Simulation summary

Q: What does RPBE//r2SCAN+rVV10 give for the removal of one surface atom as PI3(g) on InP (110) surface, bare before adsorption, with 2.7 × 10¹⁴ I atoms/cm² adsorbed (in-plane supercell area: 1.47 nm2) (remark: not checked against measurements; a rebuilt layer, which a real surface needn't reach; an upper bound)?
A: The lowest removal energy found among the sites, with any ligands supplied by the surface is 3.02 eV.

Task: estimate the r2SCAN+rVV10 result for the removal of one surface atom as ZrCl4(g) on rearranged configuration of clean monoclinic ZrO2(001) after Cl-for-O substitution (5.6 O nm⁻², 2 Cl per O) (in-plane supercell area: 1.07 nm2) (remark: not checked against measurements; a rebuilt layer, which a real surface needn't reach; an upper bound).
Answer: lowest removal energy found among the sites, with any ligands supplied by the surface 2.99 eV

Q: What does HSE06//r2SCAN+rVV10 give for the removal of one surface atom as In(g) on In0.5Ga0.5As (110) surface, bare before adsorption, with 16.5 × 10¹⁴ Cl atoms/cm² adsorbed (in-plane supercell area: 1.46 nm2) (remark: not checked against measurements; a rebuilt layer, which a real surface needn't reach; an upper bound; the alloy is an ordered stand-in)?
A: The lowest removal energy found among the sites, with any ligands supplied by the surface is 4.09 eV.

Q: What does r2SCAN+rVV10 give for the removal of one surface atom as CCl(g) on initially bare diamond(100), with symmetric dimers (2×1), after adsorbing 7.9 HCl per nm² (in-plane supercell area: 1.01 nm2) (remark: not checked against measurements; an upper bound; r2SCAN+rVV10's magnetism here may be an artefact)?
A: The lowest removal energy found among the sites, with any ligands supplied by the surface is 9.16 eV.